## (101) surface of α-cristobalite SiO2 with 4.9 Q³ silanols per nm², reaction O-H* + O-SiH3* → (O)2SiH2* + H2 (later ligand exchange; following O-H* + SiH3(NiPr2) → O-SiH3* + HNiPr2; the grafted Si is bonded to one O of the surface), 1.63 nm² cell
transition-state theory on r2SCAN+rVV10 results
remark: this method missed its lab check on barriers
log10 of the rate constant of crossing the barrier in s⁻¹ (100 °C): -9.6
log10 of the rate constant of crossing the barrier in s⁻¹ (200 °C): -5.2
log10 of the rate constant of crossing the barrier in s⁻¹ (300 °C): -2.4
log10 of the rate constant of crossing the barrier in s⁻¹ (400 °C): -0.3